Computed values

[r²SCAN] Li2HfSe3 [C2/m]: density = 5.79 g cm⁻³, decomposition energy (negative if stable) = -37 meV/atom, cohesive energy of the solid = 4.38 eV per atom
[r²SCAN] LaSe2 [P21/c]: density = 6.23 g cm⁻³, decomposition energy (negative if stable) = -7 meV/atom, cohesive energy of the solid = 5.02 eV per atom